1. amorphous InGaZnO4 quenched at 3 K/ps, Zn atom (neighbours O at 1.86, 1.91 and 2.00 Å; nearest metal Ga at 2.82 Å; 1.96 Å from the defect) at an O vacancy (charge +1; the missing O was bonded to 2 In, 1 Ga and 1 Zn; nearest metals Ga at 1.5 Å, Zn at 2.0 Å, In at 2.1 Å, In at 2.6 Å and Zn at 3.3 Å): LAK on r2SCAN geometries (remark: a learned potential made the glass; this form is never the stable one in HSE06) s contribution to the local spin moment in the PAW sphere 0.021 electrons, p contribution to the atom's net spin in its projector augmented-wave (PAW) sphere 0.042 electrons, local d spin magnetization in the PAW sphere 0.013 electrons